Computed values

* SiO₂ (amorphous, surface OH: 4.1 nm⁻²), band of the wag of CH2 bonded to C and N (mixed with the umbrella of CH3 bonded to C; 2 modes per cell) at the reacting site before the step (O)2Hf(NEtMe)2* + H2O → (O)2Hf(NEtMe)(OH)* + HNEtMe (earlier: Hf(NEtMe)4 binds at O-H and loses NEtMe as HNEtMe, then the grafted group loses NEtMe as HNEtMe to another O-H), lateral cell size 1.5 nm²: PBEsol (remark: not checked against measurements; one small patch, and a learned potential made the glass; rough, from few k-points) IIR per cell (in-plane, x + y) 13 km/mol
* amorphous In-Ga-Zn oxide (In:Ga:Zn = 1:4:1), O atom (neighbours Ga at 1.86 Å (which has 4 O), Ga at 1.87 Å (4 O), In at 2.10 Å (4 O); 2.46 Å from the defect) at interstitial H (charge -1; as H on metal; nearest metals Ga at 1.8 Å, In at 1.9 Å, Ga at 2.8 Å, Ga at 3.0 Å and Zn at 3.2 Å): LAK ΔSCF on r2SCAN geometries (remark: not checked against measurements; a learned potential made the glass; usually not the lowest form at this charge; without the cell's charged background, about 0.2 eV higher per unit of positive charge) O 1s chemical shift in binding energy, referenced to the average of all O sites in the defect-free film -0.48 eV
* Zn-doped wurtzite BeO with Zn on 33.3% of cation sites, no applied stress, one SQS realization with cell contents Be₃₂Zn₁₆O₄₈: r2SCAN+rVV10 mean Bader charge on Zn atoms 1.28 e
* polar orthorhombic (Pca21) Hf₀.₅Zr₀.₅O₂ with Ba on 3.12% of the cation sites and W on 3.12% of the cation sites, zero stress, single Hf₁₅Zr₁₅BaWO₆₄ SQS, single domain, axis 1 ∥ long axis, axis 3 ∥ P (fluorite reference): r2SCAN (remark: not checked against measurements) elastic tensor component C44 85 GPa, elastic tensor component C55 71 GPa, elastic tensor component C66 113 GPa
* monoclinic zirconium dioxide, silver at the zirconium position, charge -2, spin 1/2, about C1 symmetry, nucleus: Ag with 4 O at 2.07 to 2.21 Å, part of the defect and with the most spin: HSE06 (remark: transition-metal guests' couplings missed their lab check; the orbital term is left out, and may be large) ¹⁰⁷Ag HFC tensor eigenvalue with the smallest absolute value 77.2 MHz, intermediate-magnitude principal value of the ¹⁰⁷Ag hyperfine tensor 98.0 MHz, principal ¹⁰⁷Ag hyperfine coupling constant of largest magnitude 194 MHz, core-polarization part of the isotropic ¹⁰⁷Ag hyperfine coupling 21.5 MHz
* a Ga dangling bond (backed by three N) near the interface of SiO2 on the polar faces of GaN, 0.7 Å into the GaN from interface 1, the Ga face, (0001), of GaN against SiO2, total charge 0, reaction: Ga• + HF → Ga-F + H: HSE06 (remark: one path at one site in one model; an end point may not be fully relaxed; may include a change elsewhere in the stack; not checked against measurements) total-energy change from separated reactants to separated products 0.66 eV
* amorphous InGaZnO₄ (a-InGaZnO₄), O atom (bonded to 1 In and 2 Zn; 3.78 Å from the defect) at an O vacancy holding one H (charge -1; as H on metal; the missing O was bonded to 2 Ga and 1 Zn; nearest metals Ga at 1.5 Å, Ga at 1.5 Å, Zn at 2.0 Å, Zn at 3.8 Å and In at 3.8 Å): r2SCAN (remark: not checked against measurements; a learned potential made the glass; metals trap two of the electrons, and in HSE06 such forms are almost never as stable as charge +1; without the cell's charged background, about 0.2 eV higher per unit of positive charge; with the core hole its sign may differ) initial-state ΔBE(O 1s) vs. the O mean in the defect-free film -0.67 eV, initial-state O 1s core-level shift (CLS) from the same atom's binding energy in the pristine structure 0.03 eV
* the reaction 1/2 [ScI3]2(g) + 5/2 SiH3N(CH3)2(g) → ScSi(s) + 5/2 CH3NCH2(g) + 3/2 SiI2(g) + 5 H2(g): RPBE//rev-vdW-DF2 (remark: this method missed its lab check, putting depositions too far uphill) ΔEel for the reaction 6.13 eV, Gibbs free energy change at 200 °C for gaseous reactants and products each at 1 bar 1.79 eV, Gibbs free energy change at 300 °C for gaseous reactants and products each at 1 bar 1.03 eV, Gibbs free energy change at 400 °C for gaseous reactants and products each at 1 bar 0.25 eV
* SiO₂ on Si₀.₇₅Ge₀.₂₅(110) with the in-plane lattice parameter of the Si₀.₇₅Ge₀.₂₅ fixed to that of Si, Si dangling bond (backed by three Si, a centre of the Pb family) near the interface, 0.7 Å into the Si0.75Ge0.25 from interface 2, total charge 0, reaction: Si• + HF → Si-F + H: HISS + transition-state theory with a kT/h prefactor (remark: one path at one site in one model; the released atom ends up bonded, not free; not checked against measurements) log10 of the ZPE-corrected forward rate constant in s⁻¹ at 125 °C 0.9, log10 of the ZPE-corrected forward rate constant in s⁻¹ at 400 °C 6.0, log10 of the reverse-reaction rate per second with zero-point vibrational energy correction, 125 °C -2.3, log10 of the reverse-reaction rate per second with zero-point vibrational energy correction, 400 °C 4.2
* solid Hf(C14H25N2)2(NMe2)2 (C14H25N2 has SMILES CC(=NC1CCCCC1)[N-]C1CCCCC1), molecular crystal, sp. gr. P21/c, Z(primitive) = 4, assumed isotypic with the Zr analogue: rev-vdW-DF2 crystal density 1.419 g/cm3, lattice constant along the unique axis 31.806 Å
* amorphous Hf2Si2O5N2, one He atom, at one cell's bottleneck, in a ring of 2 Hf, 2 Si, 2 N and 2 O atoms, centred 1.84 Å from the nearest atom of the undisturbed glass, closest contact He to O 2.06 Å: rev-vdW-DF2 on r2SCAN+rVV10 geometries (remark: not checked against measurements; a learned potential made the glass) overall permeation barrier along the optimal minimum-energy path (MEP) through the glass, referenced to the isolated gas species 1.67 eV
* wurtzite GaN (P63mc), Cd on Ga's site next to In on Ga's site, charge 0, spin 1/2, about Cs symmetry, nucleus: N with 2 Ga at 1.89 Å, 1 In at 2.11 Å and 1 Cd at 2.14 Å, 3.39 Å from the atom with the most spin: HSE06 PAW-sphere p spin population of the atom 0.103 electrons